Simulation summary

With HSE06-D3(BJ)//r²SCAN+rVV10 with a ωB97M-V cluster correction, we obtain for the reaction O-MoCl4* + NH3 → O-MoCl3(NH2)* + HCl (co-reactant's ligand exchange; following O-H* + MoCl5 → O-MoCl4* + HCl; the grafted Mo is bonded to one O of the surface) on α-cristobalite SiO2(101) with 4.9 single silanols per nm² (1.63 nm² cell) (remark: not checked against measurements) a reactant adsorption energy (negative if bound) of -1.43 eV, an energy change on going from the separated reactants to the separated products of 0.24 eV, a reaction energy ΔE, separated reactants → adsorbed products (before desorption) of -0.27 eV and a desorption energy of the gaseous product of 0.51 eV.
Calculations on the etch step (*Si)2(*SiCl)Si• + NF3(g) → (*Si)2(*SiCl)SiF + NF2(g) (the dangling bond taking F from NF3) on Cl-terminated Si(100)-(2×1) (one Cl per dimer atom) (1.18 nm² cell) with HSE06-D3(BJ)//r²SCAN+rVV10 with a ωB97M-V cluster correction (remark: not checked against measurements) yield an E_ads of the reactant (negative if bound) of -0.13 eV, a ΣE(isolated products) − ΣE(isolated reactants) of -3.25 eV, an energy of the adsorbed products relative to the separated reactants of -3.36 eV and a desorption energy of the gas-phase product of 0.11 eV.